Crystal, System, Functional, Remark, Shortest edge of the pseudocubic cell [Å], Middle edge of the pseudocubic cell [Å], Longest edge of the pseudocubic cell [Å]
antipolar orthorhombic Pbca ZrO2 with a lanthanum cation fraction of 6.25% and a compensating oxygen-vacancy concentration of 1.56% of O sites, "polar-phase (111) in-plane lattice, ε∥ = +2%, this phase in its lowest-energy epitaxial orientation, single quasirandom Zr30La2O63 supercell", r2SCAN+rVV10, not checked against measurements, 5.108, 5.161, 5.327
"Ca,W:HfO2, orthorhombic Pbcn, 3.12% Ca + 3.12% W on cation sites", "unstressed, disorder represented by a single Hf30CaWO64 quasirandom cell", DFT-PBEsol, not checked against measurements, 4.906, 5.207, 5.723
"(Y, H)-codoped Pbcn HfO2 with 6.25% of the cations replaced by Y and 3.12% of the anions by H", "unstressed, disorder represented by a single Hf30Y2O62H2 quasirandom cell", DFT-r2SCAN, not checked against measurements, 4.938, 5.225, 5.720
polar orthorhombic (Pca21) HfO2 with La on 12.5% of the cation sites and compensating vacancies on 3.12% of the O sites, "clamped to the polar phase's (111) plane at 0% biaxial strain, in its own lowest orientation, one quasi-random Hf28La4O62 cell", DFT (LDA), not checked against measurements, 5.059, 5.103, 5.199
"barium and niobium co-doped HfO2, antipolar orthorhombic phase (Pbca), at 6.25% and 12.5% of cation sites, respectively", "unstressed, disorder represented by a single Hf26Nb4Ba2O64 quasirandom cell", DFT-PBEsol, not checked against measurements, 5.024, 5.082, 5.251
"yttrium and tantalum co-doped Hf0.5Zr0.5O2, antipolar orthorhombic phase (Pbca), at 6.25% and 6.25% of cation sites, respectively", "polar-phase (001) in-plane lattice, ε∥ = +2%, this phase in its lowest-energy epitaxial orientation, single quasirandom Hf14Zr14Y2Ta2O64 supercell", DFT-r2SCAN, not checked against measurements, 4.957, 5.162, 5.378
"gallium and phosphorus co-doped Hf0.5Zr0.5O2, antipolar orthorhombic phase (Pbca), at 6.25% and 6.25% of cation sites, respectively", "unstressed, disorder represented by a single Hf14Zr14Ga2P2O64 quasirandom cell", DFT-r2SCAN, not checked against measurements, 5.043, 5.093, 5.191
"Hf0.5Zr0.5O2 in the centrosymmetric, antipolar orthorhombic Pbca structure", "polar-phase (101) in-plane lattice, ε∥ = +1%, this phase in its lowest-energy epitaxial orientation, single quasirandom Hf16Zr16O64 supercell", r2SCAN+rVV10, not checked against measurements, 5.035, 5.090, 5.262
antipolar orthorhombic Pbca Hf0.5Zr0.5O2 with a calcium cation fraction of 6.25% and a compensating oxygen-vacancy concentration of 3.12% of O sites, "polar-phase (001) in-plane lattice, ε∥ = +2%, this phase in its lowest-energy epitaxial orientation, single quasirandom Hf15Zr15Ca2O62 supercell", DFT (LDA), not checked against measurements, 4.902, 5.102, 5.305
Ti-doped antipolar orthorhombic Pbca HfO2 with 12.5% of the cation sites occupied by Ti, "polar-phase (001) in-plane lattice, ε∥ = +2%, this phase in its lowest-energy epitaxial orientation, single quasirandom Hf28Ti4O64 supercell", DFT-PBEsol, not checked against measurements, 4.878, 5.077, 5.312
non-polar orthorhombic (Pbcn) HfO2 with Mg on 3.12% of the cation sites and Ta on 6.25% of the cation sites, "stress-free, one quasi-random Hf29Ta2MgO64 cell", r2SCAN+rVV10, not checked against measurements, 4.884, 5.192, 5.707
antipolar orthorhombic (Pbca) ZrO2 with Ag on 6.25% of the cation sites and compensating vacancies on 4.69% of the O sites, "stress-free, one quasi-random Zr30Ag2O61 cell", DFT (LDA), not checked against measurements, 4.975, 5.075, 5.204
polar orthorhombic (Pca21) HfO2 with La on 6.25% of the cation sites and Nb on 6.25% of the cation sites, "clamped to the polar phase's (001) plane at 0% biaxial strain, in its own lowest orientation, one quasi-random Hf28La2Nb2O64 cell", DFT-r2SCAN, not checked against measurements, 5.070, 5.097, 5.276
antipolar orthorhombic (Pbca) Hf0.5Zr0.5O2 with Al on 12.5% of the cation sites and compensating vacancies on 3.12% of the O sites, "clamped to the polar phase's (001) plane at +2% biaxial strain, in its own lowest orientation, one quasi-random Hf14Zr14Al4O62 cell", DFT-PBEsol, not checked against measurements, 4.890, 5.095, 5.322
HfO2 in the tetragonal P42/nmc phase with 6.25% tin substitution on the cation sublattice, "polar-phase (001) in-plane lattice, ε∥ = 0%, this phase in its lowest-energy epitaxial orientation, single quasirandom Hf30Sn2O64 supercell", r2SCAN+rVV10, "not checked against measurements; the tetragonal cell is distorted, and is tetragonal only on average", 5.015, 5.081, 5.235
"lanthanum and phosphorus co-doped HfO2, antipolar orthorhombic phase (Pbca), at 3.12% and 3.12% of cation sites, respectively", "unstressed, disorder represented by a single Hf30LaPO64 quasirandom cell", DFT-r2SCAN, not checked against measurements, 5.025, 5.103, 5.260